* reaction Rh(CH2CHCH2)(CO)2* → Rh(CO)2* + CH2CHCH2* on Si-terminated MnP-type RhSi(011) (axes b < a < c) precovered with 7.6 Cl per nm², simulation cell of 1.58 nm² in the surface plane: rev-vdW-DF2 (remark: the barrier may be too high, as the path starts above the reactants' lowest state; the layer rearranges into a higher form than its reference, and a lower one may exist) d(Rh–C) at the transition state for the bond being cleaved 3.07 angstrom, magnitude of the imaginary frequency at the transition state in the rigid-slab approximation 38 1/cm, q$_{Bader}$(ads) at the TS -0.85 e, ZPE correction to E$_a$,fwd -0.03 eV
* gas-phase protolysis Ir(MeCp)(chd) + HBr → Ir(chd)Br + MeCpH, MeCpH: 1-methylcyclopentadiene, chd: 1,3-cyclohexadiene: transition-state theory with Eckart tunneling on PW6B95-D3(BJ)//ωB97X-D3(BJ) (remark: the same calculation in ωB97M-V missed its lab check on rates) log10(k$_∞$/cm³ molecule⁻¹ s⁻¹) at 100 °C -26.4, log10(k$_∞$/cm³ molecule⁻¹ s⁻¹) at 200 °C -23.7, log10(k$_∞$/cm³ molecule⁻¹ s⁻¹) at 300 °C -22.0, log10(k$_∞$/cm³ molecule⁻¹ s⁻¹) at 400 °C -20.7
* α-cristobalite SiO2(101) with 4.9 single silanols per nm², N atom (in C8H24N4Ta; bonded to 2 C and Ta; accepting an H bond from O; one of 4 alike) of the adsorbed product of the step O-H* + Ta(NMe2)5 → O-Ta(NMe2)4* + HNMe2, coverage 0.61 per nm²: PBEsol ΔSCF on r²SCAN+rVV10 geometries (remark: not checked against measurements; the product may have lower forms) nitrogen 1s core-level binding-energy shift relative to N bonded to 2 C and Ta in gaseous Ta[N(CH3)2]5, mean of 5 atoms of this kind 0.64 eV
* amorphous indium gallium zinc oxide with an atomic ratio of In:Ga:Zn = 2:1:3, Zn atom (bonded to 4 O; 3.72 Å from the defect) at interstitial H (charge +1; as a hydroxyl; nearest metals Zn at 2.2 Å, Zn at 2.4 Å, Zn at 2.4 Å, Zn at 2.5 Å and Zn at 3.2 Å): r2SCAN (remark: such values missed their lab check; a learned potential made the glass; includes a lasting rearrangement of the glass) electric quadrupole interaction constant C_Q(⁶⁷Zn) 22.0 MHz, asymmetry parameter η of the electric field gradient tensor 0.81
* Si(100)-(2×1), with one Cl on each dimer atom, one impact of a neutral 50 eV Ar atom, incident at 55° from the normal, on a line that passes 0.91 Å from Cl 1.9 Å above the top and 1.65 Å from Si 1.2 Å below the top, slab at 0 K, depths below the host's highest atom, negative above it: r²SCAN molecular dynamics (remark: one trajectory, not a mean) nearest-neighbor distance of the projectile at t = 344.4 fs 4.16 angstrom
* oxygen vacancy in amorphous In–Ga–Zn–O (In:Ga:Zn = 5:1:3), average over 4 sites with 3 In + 1 Zn around the O site, E$_F$ at the CBM, relative to ½O$_2$: HSE06 (remark: a learned potential made the glass; not checked against measurements; some of its traps are shallow in r2SCAN, and may ionise in a larger cell) energy required to form the defect in charge state 0 3.31 eV
* N vacancy near the interface of SiO$_2$ on the polar faces of Al$_{0.25}$Ga$_{0.75}$N, 3.9 Å into the Al0.25Ga0.75N from interface 1, the metal face, (0001), of Al0.25Ga0.75N against SiO2, at a site bonded to 2 Al + 2 Ga: HISS (remark: one site in one model; shallow levels aren't counted; includes a wider rearrangement of the stack) energetically favoured charge state with E$_F$ at the top of the Al$_{0.25}$Ga$_{0.75}$N valence band 3 e, stable charge state at the CBM of Al$_{0.25}$Ga$_{0.75}$N -1 e
* an adlayer of iPr-amd on Al/Cu-terminated θ-CuAl2(101), 1.88 nm² cell, iPr-amd: N,N'-diisopropylacetamidinate: optB88-vdW//rev-vdW-DF2 (remark: not checked against measurements; the surface itself rearranges; at best metastable in rev-vdW-DF2; may be far too high, as forms that rebuild the surface were set aside) average formation energy per adsorbate at a coverage of 2.7 nm⁻², relative to gas-phase CH$_4$, NH$_3$ and H$_2$ 6.31 eV
* clean Ta(110) surface, band of the C-C stretch of CH bonded to two C and Ru (the lower in wavenumber of 2 such; one mode per cell) at the reacting site after the step RuCp2 → Ru(C5H5)* + C5H5*, lateral cell size 1.2 nm²: rev-vdW-DF2 (remark: not checked against measurements; the product may have lower forms) absolute IR intensity A per cell (E-field perpendicular to the surface) 1.0 km/mol
* initially bare Mo(110), then modified (added F: 10.7 per nm²), recoil ejection of F from the surface, kick along the outward normal to the F atom, which has 2 F-Mo bonds to the surface and is outermost, 0.84 nm² cell at 0 K, one trajectory after a recoil of 5.576 eV: r²SCAN molecular dynamics highest force resisting the escape of F from the surface 3.31 eV/Å, vertical distance risen by F at the point of strongest force 0.54 angstrom, polar emission angle as the F comes clear of the surface 1 degrees, parallel kinetic energy E$_∥$ of F on clearing the surface 0.00 eV, instantaneous kinetic energy of the substrate atoms as the F breaks clear 0.16 eV, largest displacement of any substrate atom when the fluorine atom breaks free of the surface 0.11 angstrom
* non-crystalline In$_2$O$_3$, In atom (bonded to 5 O; 3.89 Å from the defect) at an O vacancy (charge +2; the missing O was bonded to 4 In; nearest metals In at 2.5 Å, In at 2.5 Å, In at 2.5 Å, In at 2.7 Å and In at 3.5 Å): r2SCAN (remark: such values missed their lab check, which had only other elements; a learned potential made the glass) C_Q(¹¹⁵In) -218 MHz, asymmetry parameter η of the electric field gradient tensor 0.70
* Ni(Me-amd)2 adsorbed on Al-terminated NiAl(100), Me-amd: N,N'-dimethylacetamidinate: r²SCAN+rVV10//rev-vdW-DF2 (remark: the same calculation in rev-vdW-DF2 missed its lab check on binding energies; some starts fell apart, so it may be short-lived) free energy of adsorption with harmonic vibrational contributions at 200 °C and 10 Pa -4.79 eV, free energy of adsorption with harmonic vibrational contributions at 300 °C and 10 Pa -4.39 eV, free energy of adsorption with harmonic vibrational contributions at 400 °C and 10 Pa -4.00 eV
* clean Al(111) surface, surface Al atom (bonded to 9 Al, and to Sn of the adsorbate; 0.1 Å above the adsorbate-free surface's top heavy atom) beside intact adsorbed Sn(NMe2)4, adsorbed at a surface density of 0.91 × 10¹⁴ per cm²: PBEsol ΔSCF on r²SCAN+rVV10 geometries (remark: its lab check passed, but had no case like this; partly dissociated, with a bond stretched by over 18%; at best metastable, as a reacted form is lower) Al 2p3/2 core-level binding energy (CLBE, Fermi-level reference, aligned to one measured peak) 72.64 eV, binding energy offset of the aluminum 2p3/2 photoemission peak from the substrate's own peak 0.00 eV
* short-circuited TaN(111)/Hf$_{0.5}$Zr$_{0.5}$O$_2$(001)/TaN(111) capacitor with a polar Pca2_1 film and Ta-terminated electrodes, 8 cation planes thick, ordered alloy, rock-salt TaN strained to fit the film, abrupt single-domain model, polarization counted from cubic fluorite, with 1 O added for each outermost cation at its top interface, polarized away from the top interface: TASK on r²SCAN+rVV10 geometries (remark: the same calculation in HSE06 missed its lab check) electron Schottky barrier height with polarization pointing away from the interface 1.14 eV, n-type SBH (polarization into the interface) 2.14 eV, depth of the valence-band maximum below the electrode Fermi level (P away from the interface) 4.22 eV, hole injection barrier at the electrode to which the polarization points 3.22 eV
* GaAs, pair made of H in an interstitial position and Te substituting for As ($\mathrm{H_{i}}$–$\mathrm{Te_{As}}$), charge 0, atom: Te with 4 Ga at 2.64 to 3.20 Å, part of the defect: PBEsol ΔSCF on r²SCAN geometries (remark: such values missed their lab check, which had only other elements; one k-point can split like atoms by about 0.3 eV) Te 3d core-level shift with respect to Te_As in the +1 charge state -0.60 eV
* GaP, pair made of H in an interstitial position and Zn substituting for Ga ($\mathrm{H_{i}}$–$\mathrm{Zn_{Ga}}$), most stable geometry for each charge state: r2SCAN (remark: the pair may not be bound; not checked against measurements) (-2/0) charge transition level above the VBM 1.67 eV, dε(0/-2)/dP, referenced to the VBM -20 meV/GPa, pressure coefficient of the energy separation from the (0/-2) level up to the CBM 1 meV/GPa
* cubic SiC (3C, F-43m) with 3.12% of the carbon atoms replaced by selenium (1.5×10²¹ cm⁻³), neutral dopants on a regular lattice, r2SCAN cell of the dopant-free crystal, SOC off: TASK on r²SCAN geometries (remark: not checked against measurements; the Fermi level is uncertain) Fermi energy measured from the bottom of the conduction band 0.765 eV
* SrTiO$_3$ in the cubic Pm-3m structure with 3.7% of the Ti atoms replaced by Si (6.2×10²⁰ cm⁻³), neutral dopants on a regular lattice, r2SCAN cell of the dopant-free crystal, SOC off: LAK on r²SCAN geometries (remark: not checked against measurements) E$_v$(doped) − E$_v$(undoped) for the lowest sublevel of the split edge -0.019 eV, spectral weight of the lowest VBM-derived level 29 %, shift of the second-lowest VBM sublevel (doped − undoped) 0.068 eV, VBM spectral weight (second split component from the bottom) 69 %
* the reaction CH3CH2OH* → CH3CHOH* + H* on Rh(111) precovered with 2.5 Me-amd per nm², 1.57 nm² cell, Me-amd: N,N'-dimethylacetamidinate: RPBE//rev-vdW-DF2 (remark: the reactant is unbound in this method, so this means little) intrinsic activation energy of the surface step, from the adsorbed reactant 1.08 eV
* sinoite (Si$_2$N$_2$O), Co substituting for Si ($\mathrm{Co_{Si}}$), charge -1, spin 2, about C1 symmetry, nucleus: Co with 1 O at 1.79 Å and 3 N at 1.88 Å, part of the defect and with the most spin: r²SCAN on HSE06 geometries (remark: transition-metal guests' couplings missed their lab check; the orbital term is left out, and may be large; in a test radical the isotropic part was over 25% off the all-electron value) one-third of the trace of the ⁵⁹Co hyperfine tensor -114 MHz, ⁵⁹Co anisotropic HFCC T (A$_∥$ = a$_{iso}$ + 2T) 35.3 MHz
* GaN, pair made of Cd substituting for Ga and As substituting for N ($\mathrm{Cd_{Ga}}$–$\mathrm{As_{N}}$), charge 0, spin 1/2, about Cs symmetry, nucleus: Cd with 3 N at 2.12 to 2.13 Å and 1 As at 2.47 Å, part of the defect, 2.47 Å from the atom with the most spin: DD-PBE0 on HSE06 geometries ∫(ρ↑ − ρ↓) dV over the atom's Voronoi cell 0.099 electrons
* amorphous Ga-Zn-O with Ga:Zn = 1:5, O atom (neighbours Zn at 1.98 Å (which has 4 O), Zn at 2.00 Å (4 O), Zn at 2.03 Å (4 O), Zn at 2.04 Å (4 O)), undefected host, quenched structure no. 4, broadening width 1 eV, energies corrected to reproduce the experimental peak in ZnO: r²SCAN with a full core hole (remark: such values missed their lab check; a learned potential made the glass) photon energy at which the O K-edge absorption cross section first reaches 0.25 Mb 532.11 eV, O K-edge XAS centroid (528–548 eV) 538.35 eV, O K-edge XAS peak position (1st of 4 peaks) 534.8 eV, O K-edge absorption peak energy (2nd of 4 peaks) 537.1 eV, energy position of peak 3 of 4 in the O K-edge absorption spectrum 542.8 eV, O K-edge XANES peak energy (peak 4 of 4) 545.4 eV
* amorphous In-Ga-Zn oxide (In:Ga:Zn = 1:4:1), Ga atom (bonded to 4 O; 3.40 Å from the defect) at an O vacancy holding one H (charge -1; as H on metal; the missing O was bonded to 2 Ga and 1 Zn; nearest metals Ga at 1.5 Å, Ga at 1.5 Å, Zn at 2.1 Å, Zn at 3.5 Å and Zn at 3.6 Å): LAK on r²SCAN geometries (remark: such values missed their lab check; a learned potential made the glass; metals trap two of the electrons, and in HSE06 such forms are almost never as stable as charge +1) nuclear quadrupole coupling constant C_Q of ⁷¹Ga -28.1 MHz
* amorphous HfO$_2$ on single-layer MoS$_2$, O atom (bonded to 1 H at 0.99 Å and 3 Hf at 2.27 to 2.29 Å; bonded to the added H; 5.0 Å into the amorphous HfO2 from the interface) at interstitial H (charge +1; 5.4 Å into the amorphous HfO2 from the interface) in a stack: PBEsol ΔSCF on HSE06+D3(BJ) geometries (remark: atoms' shifts narrowly missed their lab check; one small model of the interface) E$_B$(O 1s, with defect) − E$_B$(O 1s, same atom without defect) 1.96 eV, ΔE$_B$^initial(O 1s) vs. the same atom without the defect 1.32 eV, final-state (screening) contribution to the O 1s binding energy shift relative to the same atom in the defect-free structure 0.64 eV